- monoclinic HfO<sub>2</sub> (space group P2<sub>1</sub>/c), substitutional Bi impurity at the Hf site (Bi<sub>Hf</sub>), net spin 1 μB at charge 0 and 0 μB at charge -1: HISS (remark: one charge is never the lowest (negative U); the host also self-traps holes; such values missed their lab check) emission width at 0 K (hole capture at charge -1) 0.56 eV